DFT results

Within r2SCAN ΔSCF on r2SCAN+rVV10 geometries, a W atom (bonded to 4 N) of intact adsorbed W(NtBu)2(NMe2)2 on clean Cu(111) surface (areal coverage of 0.67 per square nanometer) (remark: its lab check passed, but had no case like this; its calibration, in a metal, may not carry over; less sure for a transition metal in a compound) is found to have a core-level W 4f7/2 binding energy (from the Fermi level, calibrated to one measured line) of 33.16 eV.

Within ωB97M-V//ωB97X-D3(BJ), gaseous MnCp(C2Me2)(CO) (name: (2-butyne)(carbonyl)(cyclopentadienyl)manganese) (remark: a ground state's spin is unsure) is found to have a change in the cation's energy on relaxing from the neutral's geometry of -0.23 eV.

Within r2SCAN on HSE06 geometries, vanadium in an interstitial position in diamond-cubic germanium (at the measured lattice, charge +2, spin 3/2, about Td symmetry, nucleus: Ge with 4 Ge at 2.44 Å, 5.02 Å from the atom with the most spin, mean of 4 alike) is found to have a net spin on the atom (in its Voronoi cell) of 0.013 electrons.

Within HISS + one-dimensional multiphonon theory with HSE06 coupling, the V_N–Ge_Ga complex in wurtzite gallium nitride (total magnetic moment 1 μB for q = +1 and 0 μB for q = 0) (remark: other routes probably dominate; such values missed their lab check badly, and real capture can be far faster) is found to have a direct multiphonon capture cross-section at 300 K (electron capture at charge +1) of 1.3e-15 cm².

Within HSE06 ΔSCF on r2SCAN+rVV10 geometries, a C atom (bonded to 2 F, and to O and Hf of the surface) of intact adsorbed CF2 on a-HfO2 (6.7 OH/nm²) (areal coverage of 0.84 per square nanometer) (remark: its lab check passed, but had no case like this; one small patch, and a learned potential made the glass; partly dissociated, with a bond stretched by over 18%; at best metastable, as a reacted form is lower; a bond of the surface opens) is found to have a core-level C 1s binding energy (from the vacuum level of the adsorbate-free surface, calibrated to one measured line) of 293.29 eV.

Within LAK on r2SCAN geometries, a Ga atom (bonded to 4 O; 3.80 Å from the defect) at an O vacancy holding two H (charge +2; as one H on metal and a hydroxyl; the missing O was bonded to 1 In, 1 Ga and 1 Zn; nearest metals Zn at 1.9 Å, Ga at 1.9 Å, In at 2.3 Å, Ga at 3.3 Å and In at 3.7 Å) in amorphous phase of In-Ga-Zn-O with 3:2:1 cation stoichiometry (remark: such values missed their lab check; a learned potential made the glass) is found to have a quadrupole coupling C_Q of ⁷¹Ga of -18.8 MHz.

Bi_Y in cubic yttria in Ia-3 (on Y bonded to 6 O at 2.28 Å on average, magnetization 0 μB per cell at charge -2 and 1 μB per cell at charge -3, not the lowest-energy form at charge -3) was studied in DFT-HSE06 (remark: one charge is never the lowest (negative U); one charge would lose its carrier to a band; the host also self-traps holes; such values missed their lab check), where its emission width at 0 K (hole capture at charge -3) equals 0.50 eV.

a single Ge atom adsorbed on clean AlN(10-10) was studied in DFT-PBEsol (remark: not checked against measurements), where its adsorption energy from the free atom (negative if bound) equals -3.236 eV.

The reaction (O)2SiHCl* + H2O → (O)2SiH(OH)* + HCl (co-reactant's ligand exchange; following O-H* + SiHCl3 → O-SiHCl2* + HCl and then O-H* + O-SiHCl2* → (O)2SiHCl* + HCl; the grafted Si is bonded to two O of the surface) on amorphous SiO2 with 4.1 OH per nm² (1.45 nm² cell) was studied in r2SCAN+rVV10 (remark: one patch of a glass that a learned potential made), where its change in the cell's outward dipole (after the step, with any gaseous product gone, from the surface before the step) equals 0.05 e Å.

A vanadium-for-Ti substitution in antiferrodistortive STO (charge 0, spin 1/2, about C1 symmetry, nucleus: Ti with 6 O at 1.87 to 2.05 Å, 3.87 Å from the atom with the most spin, mean of 2 alike) was studied in DFT-HSE06 (remark: some of the distortion may be the host's own), where its net spin on the atom (in its Voronoi cell) equals 0.006 electrons and its net d spin on the atom (in its PAW sphere) equals 0.006 electrons.

Within DFT-HSE06, an H interstitial defect near the Al2SiO5–GaN(0001) interface (depth 1.8 Å in amorphous Al2SiO5 from interface 1 (Ga-polar (0001) GaN/a-Al2SiO5), q = +1: bonded to 1 O, q = -1: bonded to 1 Si) (remark: one site in one model; shallow levels aren't counted; includes a wider rearrangement of the stack; its depth differs with its charge) is found to have a stable charge with the Fermi level at the VBM of GaN of 1 e and a stable charge with the Fermi level at the CBM of GaN of -1 e.

Within HSE06 ΔSCF, a Ga atom (bonded to 4 O at 1.85 to 1.93 Å; 2.4 Å from the defect's centre; 1.2 Å into the amorphous In3GaZn2O8 from the interface) at an O vacancy (charge 0; 0.6 Å into the amorphous In3GaZn2O8 from the interface) in a stack of non-crystalline Al2O3 layer over a non-crystalline In3GaZn2O8 underlayer (remark: atoms' shifts narrowly missed their lab check; one small model of the interface) is found to have a core-level Ga 2p binding-energy shift (relative to the mean line inside the amorphous In3GaZn2O8 without the defect) of 0.44 eV.

potassium- and Nb-codoped perovskite BaTiO3 (4 K for Ba, 4 Nb for Ti, 8 f.u.) (monoclinic Cc, single special quasirandom structure at zero stress, pseudocubic axes a ≤ b ≤ c) was studied in r2SCAN+rVV10 (remark: this method missed its lab check; the cell is polar, so this may be a frozen ferroelectric's response), where its soft-mode frequency along a equals 97 cm-1, its soft-mode frequency along b equals 58 cm-1, its soft-mode frequency along c equals 58 cm-1, its soft-mode share of the ionic permittivity along a equals 0.19, its soft-mode share of the ionic permittivity along b equals 0.45 and its soft-mode share of the ionic permittivity along c equals 0.45.

Within r2SCAN+rVV10//rev-vdW-DF2, SiH2I2/CoSi2(111) (Si-terminated) with 3.4 EtCp/nm² preadsorbed (periodic surface cell of 1.49 square nanometres) (remark: the same calculation in rev-vdW-DF2 missed its lab check on clean surfaces; the layer has a lower arrangement that the search missed) is found to have an adsorption energy (negative if bound) of -0.51 eV.

Within transition-state theory on r2SCAN+rVV10, the etch step *OH + *OH → *O + H2O(g) (H2O forming from OH and a neighbouring OH; once the site has reacted with 2 HCl) on clean monoclinic ZrO2(001) surface (lateral cell size: 1.07 nm²) (remark: not checked against measurements; the initial surface may have a lower form; the products lie above the transition state; the surface is metastable, as it has a lower form) is found to have a log10 of the rate constant of crossing the barrier in s⁻¹ (25 °C) of -7.2, a log10 of the rate constant of crossing the barrier in s⁻¹ (250 °C) of 1.5 and a log10 of the rate constant of crossing the barrier in s⁻¹ (600 °C) of 6.1.

(CH3)2NNH2* → CH3N(CH2)NH2* + H* on Ru(0001) precovered with 1.3 hfac nm⁻² (1.59 nm² cell, hfac: hexafluoroacetylacetonate) was studied in RPBE//rev-vdW-DF2 (remark: the clean surface's cell may differ in width), where its energy of the transition state less that on the clean surface, both relative to the gas equals -0.46 eV.

Within LAK on r2SCAN geometries, an O atom (bonded to 3 In; 2.62 Å from the defect) at interstitial H (charge -1; as H on metal; nearest metals Zn at 1.6 Å, In at 2.6 Å, Zn at 2.7 Å, Ga at 3.1 Å and Zn at 3.1 Å) in amorphous In-Ga-Zn oxide (In:Ga:Zn = 5:1:6) (remark: such values missed their lab check; a learned potential made the glass; usually not the lowest form at this charge; includes a lasting rearrangement of the glass) is found to have a quadrupole coupling C_Q of ¹⁷O of 4.73 MHz.

Within ωB97M-V//ωB97X-D3(BJ), the reaction AsCl2(NiPr2)(g) → AsCl2(g) + NiPr2(g) (remark: not checked against measurements) is found to have a bond dissociation energy at 0 K of 2.54 eV.

Within transition-state theory with Eckart tunneling on ωB97M-V//ωB97X-D3(BJ), the gas-phase oxidative addition Ir(hfac)(CO)2 + NH3 → IrH(hfac)(NH2)(CO)2 (hfac: hexafluoroacetylacetonate) (remark: this method missed its lab check on rates; may be far slower at low pressure) is found to have a log10 of the rate constant in cm³ molecule⁻¹ s⁻¹ (100 °C, high-pressure limit) of -32.3, a log10 of the rate constant in cm³ molecule⁻¹ s⁻¹ (200 °C, high-pressure limit) of -28.3, a log10 of the rate constant in cm³ molecule⁻¹ s⁻¹ (300 °C, high-pressure limit) of -25.6 and a log10 of the rate constant in cm³ molecule⁻¹ s⁻¹ (400 °C, high-pressure limit) of -23.6.

Within RPBE//rev-vdW-DF2, OCHC(C)CHO* dissociation into CCCHO* and HCO* on Ir(100) is found to have an activation barrier from the adsorbed reactant of 1.27 eV.

the reaction BF2* → BF* + F* on Pt(111) was studied in rev-vdW-DF2 (remark: this method missed its lab check), where its activation barrier from the adsorbed reactant equals 1.36 eV.

HCOOH* → HCOO* + H* on Mo(321) already carrying 9.0 × 10¹⁴ CO/cm² (periodic surface cell of 1.11 square nanometres) was studied in r2SCAN+rVV10//rev-vdW-DF2 (remark: the same calculation in rev-vdW-DF2 missed its lab check on clean surfaces' barriers; the surface itself rearranges; the layer has a lower arrangement that the search missed; the search may have missed a lower arrangement of the layer), where its activation barrier from the adsorbed reactant equals 0.79 eV.

Within harmonic transition-state theory on RPBE//rev-vdW-DF2, the reaction Cu(dmap)2* → Cu(dmap)* + dmap* on Al-terminated θ-CuAl2(001) precovered with 10.9 O per nm² (1.83 nm² cell, dmap: 1-dimethylamino-2-propoxide) (remark: the surface itself rearranges; the layer rearranges into a higher form than its reference, and a lower one may exist; an adsorbed state may be short-lived; it may split as it lands; the layer has a lower arrangement that the search missed) is found to have a log10 of the forward rate constant in s⁻¹ (200 °C) of 3.2, a log10 of the forward rate constant in s⁻¹ (300 °C) of 4.6 and a log10 of the forward rate constant in s⁻¹ (400 °C) of 5.6.

Within HSE06 on r2SCAN geometries, sulfur-doped BP (F-43m) with a dopant concentration of 6.7×10²⁰ atoms/cm³ (1.56% of the phosphorus replaced) (neutral dopants in a periodic supercell, undoped r2SCAN lattice parameters, without SOC) (remark: not checked against measurements) is found to have a number of free electrons per dopant of 1 and a calculated band gap of the undoped host of 1.963 eV.